Within B3LYP-D4/C-PCM, the fourth TS on the aqueous pathway for H3PO4-induced Sn–O bond cleavage in the Sn(OH)3–OSn(OH)3 cluster representing SnO2 (no further explicit waters, etchant at 1 mol/L, a path on which the metal first binds the new group; at this point: Sn-O breaks) is found to have a Sn-O distance (bond to the leaving group) of 3.178 Å and a magnitude of the imaginary frequency of 73 cm-1.

the second transition state in the aqueous cleavage of the Sn-O bond of Sn(OH)3-OZn(OH)(H2O)2 (a cluster model of an oxide of In, Ga, Zn or Sn, such as IGZO or ITO) by oxalic acid (3 further explicit waters, etchant at 1 mol/L, a path on which the metal first binds the new group; at this point: Sn-O forms) was studied in B3LYP-D4/C-PCM, where its Sn-O distance (bond to the leaving group) equals 2.030 Å, its magnitude of the imaginary frequency equals 71 cm-1, its Sn-O distance (forming bond) equals 2.873 Å and its angle between the forming bond and the bond to the leaving group equals 73 degrees.

Within B3LYP-D4/C-PCM, the second transition state in the aqueous cleavage of the Sn-O bond of Sn(CH3)(OH)2-OSn(OH)2CH3 (a cluster model of a tin-oxo resist) by HF (3 further explicit waters, etchant at 1 mol/L, a path on which the metal first binds the new group; at this point: Sn-O breaks) is found to have a Sn-O distance (bond to the leaving group) of 2.999 Å and a magnitude of the imaginary frequency of 51 cm-1.